Computed values

## Zr3FeCo8 (R3m, rhombohedral)
DFT-r2SCAN results
maximum magnetic moment on an individual atom: 3.15 μB
μ_0M_s: 0.92 T
absolute spin polarisation at the Fermi level: 22 %
FM stabilisation energy against the most favourable competing order: 24 meV per magnetic atom

## TlYSe4 (P4/nbm, tetragonal)
DFT-r2SCAN results
E_form: -1.1 eV atom⁻¹

## Nb2S (P4/nmm)
phonons alone in r2SCAN, at 300 K results
electronic mean free path ℓ at T = 300 K calculated with r²SCAN: 4.0 nm

## Ba5B3O9Cl (C222_1, orthorhombic), temperature: 300
Boltzmann equation in PET-MAD, on a structure that the potential relaxed and DFT didn't results
orientationally averaged κ_ph at T = 300 K from the BTE with MLIP force constants: 1.04 W/m·K
BTE-calculated κ_latt in the direction of easiest heat flow at 300 K (ML interatomic potential): 1.13 W/m·K
lowest principal lattice thermal conductivity (LTC) at 300 K from a phonon BTE calculation with a machine learning potential (MLP): 0.97 W/m·K
κ_L,max/κ_L,min at 300 K (MLIP, BTE): 1.17
isotropic average of κ_l at 300 K in the absence of isotopic disorder (MLFF-based Boltzmann transport calculation): 1.04 W/m·K
avg. phonon linewidth/frequency (300 K, BTE, ML potential): 3.95 %

## Na3HfTaSi3O12 (Cc, monoclinic)
DFT-HSE06 results
atomic volume: 13 A^3/atom

## Sc4TaN5 (C2/m), (31-2) surface
DFT-r2SCAN results
work function: 2.2 eV

## MnZn8 (I4/mmm, tetragonal), (301) surface
DFT-r2SCAN results
work function: 4.4 eV

## YNiC (P4_2/mmc, tetragonal)
linear response in r2SCAN results
electron-phonon coupling constant: 0.12